Computed values

At the r2SCANh level, monoclinic Ge$_{2}$SiO$_{6}$ (C2, no. 5) shows a volume of 13.2 Å^3/atom. At the r2SCAN+rVV10 level, orthorhombic ordered K$_{0.5}$Li$_{0.5}$ScSe$_{2}$ (Cmcm, no. 63) shows a volume of 23.0 Å^3/atom. According to r2SCAN+rVV10, MnV2S4 (Fdd2) has a volume of 16.9 Å^3/atom. According to r²SCAN, tetragonal Ti$_{2}$NiC$_{2}$ (I4/mmm, no. 139) has a volume of 10.8 Å^3/atom.